First-principles data

1. TaRhAuZn (No. 119): SCAN density of states within about 0.2 eV of the Fermi level 0.938 states/eV per atom, mean Fermi velocity 2.389 10⁵ m/s
2. OsPt6Ni (No. 123): DFT-PBEsol density of states within about 0.2 eV of the Fermi level 1.315 states/eV per atom, spin polarisation near the Fermi level -10.67 %, largest spin moment on one atom 0.402 μB, magnetocrystalline anisotropy (positive for an easy axis) 0.028 meV/atom, magnetocrystalline anisotropy per volume (positive for an easy axis) 0.311 MJ/m³, orbital moment of the most magnetic element 0.013 μB
3. Mg3Rh4Ga (No. 123): optB88-vdW+SOC (remark: doubtful) density of states within about 0.2 eV of the Fermi level 0.440 states/eV per atom
4. HfPdGa (No. 189): OFR2 (remark: doubtful) density of states within about 0.2 eV of the Fermi level 0.329 states/eV per atom
5. V5Mo3 (No. 123): optB86b-vdW density of states within about 0.2 eV of the Fermi level 1.043 states/eV per atom
6. Mg4IrPtAl2 (No. 187), (0001)-plane biaxial strain: -2%: SCAN+rVV10 (remark: doubtful) density of states within about 0.2 eV of the Fermi level 0.351 states/eV per atom
7. 6R-tantalum(IV) sulfide, sheared by +2.4% between the [11-20] and [0001] axes: DFT (LDA) density of states within about 0.2 eV of the Fermi level 0.595 states/eV per atom
8. NbMoNi3Al3 (No. 25): DFT-PBEsol density of states within about 0.2 eV of the Fermi level 0.851 states/eV per atom
9. Y5Cu4Ga (No. 123), uniaxially strained by +1.2% along [001]: DFT-r2SCAN density of states within about 0.2 eV of the Fermi level 0.585 states/eV per atom, uniaxial stress, positive in tension 1.233 GPa
10. Pt3Ge (No. 140), at p = 3 GPa: vdW-DF-cx (remark: doubtful: the average over energy may be far from the value at the Fermi level itself, and can even change the other way) density of states within about 0.2 eV of the Fermi level 0.258 states/eV per atom
11. TiNb2Mn3 (P4/mmm), +3.6% uniaxial strain along [001], other dimensions held: DFT-PBEsol (remark: doubtful: the average over energy may be far from the value at the Fermi level itself, and can even change the other way) density of states within about 0.2 eV of the Fermi level 0.781 states/eV per atom
12. VPt2Ge (No. 139): DFT (LDA) (remark: not the ground state) density of states within about 0.2 eV of the Fermi level 0.784 states/eV per atom, mean Fermi velocity 3.764 10⁵ m/s, spin polarisation near the Fermi level 22.65 %, largest spin moment on one atom 1.057 μB
13. Sn2CoN2 (I4/mmm): DFT-PBEsol density of states within about 0.2 eV of the Fermi level 0.652 states/eV per atom, spin polarisation near the Fermi level -49.78 %
14. LaCoZn3 (No. 221): mTASK density of states within about 0.2 eV of the Fermi level 0.528 states/eV per atom, spin polarisation near the Fermi level -11.71 %, largest spin moment on one atom 1.414 μB
15. Sc4PdPt3 (R-3m), on the lattice of Sc4PdNi3: SG4 density of states within about 0.2 eV of the Fermi level 0.618 states/eV per atom
16. Sr2PdI (No. 11): DFT-PBEsol density of states within about 0.2 eV of the Fermi level 0.412 states/eV per atom
17. V6RuPd (No. 200): DFT-PBEsol density of states within about 0.2 eV of the Fermi level 0.861 states/eV per atom
18. ZrTi2MoZn2 (No. 65), uniaxially strained by +3% along [001]: DFT (LDA) density of states within about 0.2 eV of the Fermi level 0.919 states/eV per atom
19. NbTi2SSe5 (No. 156): MS-PBEl density of states within about 0.2 eV of the Fermi level 0.380 states/eV per atom
20. B2 W0.5Mo0.5: optB88-vdW density of states within about 0.2 eV of the Fermi level 0.508 states/eV per atom, mean Fermi velocity 6.365 10⁵ m/s
21. Zr2TiCN2 (P3m1), +1.2% shear strain between [0001] and [1-100]: DFT-r2SCAN density of states within about 0.2 eV of the Fermi level 0.315 states/eV per atom, energy relative to the unstrained cell 0.972 meV/atom, shear stress 2.215 GPa
22. NbV2P (No. 63), (001)-plane biaxial strain: -1%: optPBE-vdW density of states within about 0.2 eV of the Fermi level 0.601 states/eV per atom
23. Pb2RuTaO6 (No. 123), (110)-plane biaxial strain: +2%: r²SCAN+SOC density of states within about 0.2 eV of the Fermi level 0.211 states/eV per atom, largest spin moment on one atom 0.762 μB, largest orbital moment on one atom, in size 0.010 μB
24. Pd7Al3 (C2/m), -1.6% biaxial strain in the (010) plane: DFT-PBEsol density of states within about 0.2 eV of the Fermi level 0.307 states/eV per atom, energy relative to the unstrained cell 5.301 meV/atom, mean in-plane stress, positive in tension -3.866 GPa
25. NbPd3Zn2 (P4/mmm): LAK density of states within about 0.2 eV of the Fermi level 0.370 states/eV per atom
26. ScSbS2 (No. 15): DFT (LDA) density of states within about 0.2 eV of the Fermi level 0.164 states/eV per atom
27. NbNiMo4 (No. 65), fixed NbWMo4 cell: WC density of states within about 0.2 eV of the Fermi level 1.262 states/eV per atom
28. inverse Heusler Fe2CoSi, (001)-plane biaxial strain: +3%: DFT-HSE06 (remark: doubtful: the run may have ended in a false, metastable or unconverged electronic or spin state) density of states within about 0.2 eV of the Fermi level 0.499 states/eV per atom, spin polarisation near the Fermi level -50.67 %, largest spin moment on one atom 3.026 μB
29. indium bismuthide (No. 123), at p = 1 GPa: TASK density of states within about 0.2 eV of the Fermi level 0.492 states/eV per atom
30. FeMg2Al3Ga3 (No. 189): DFT-PBEsol density of states within about 0.2 eV of the Fermi level 0.543 states/eV per atom
31. Ag7Cd (No. 225), fixed Ag7In cell: DFT-PBEsol density of states within about 0.2 eV of the Fermi level 0.283 states/eV per atom
32. SrRh4P3 (No. 123), sheared by +3.6% between the [110] and [001] axes: DFT-HSE06 density of states within about 0.2 eV of the Fermi level 0.240 states/eV per atom